GGA-PBEsol predicts that ScTa2Al4 [No. 139] has an elastic stiffness coefficient c33 of 258.9 GPa, an elastic stiffness coefficient c44 of 87.58 GPa, a VRH Poisson's ratio of 0.229, a vL (polycrystal) of 5.912 km/s, a vt (polycrystal) of 3.506 km/s and a θD^el of 445.8 K. HSE06 predicts that SrCaYAgSe4 [P2/m] (+1.6% biaxial strain in the (001) plane, other dimensions held) has a theoretical bandgap of 1.91 eV. HSE06 gives ordered Sc0.5Al0.5N [No. 123] (external pressure of 6 GPa) a theoretical minimum vertical band gap of 1.766 eV. GGA-PBEsol predicts that AgCaScF6 [P3] has a volume of 11.6 Å³ per atom. r2SCANh gives FeScF6 [R-3] (on the lattice of FeAuF6) a maximum atom-resolved spin moment of 4.266 Bohr magnetons. r²SCAN predicts that LaYMo2N6 [No. 6] ([001] axis strained uniaxially by -2.4%) (remark: without LO-TO splitting) has a highest-frequency Γ mode without LO–TO splitting of 947 cm⁻¹. PET-OMat-S (machine-learned potential) predicts that HfTi3Si2C6 [No. 156] has a K0 of 164 GPa. HSE06 gives KTlO2 [P-3m1] a theoretical bandgap of 2.10 eV.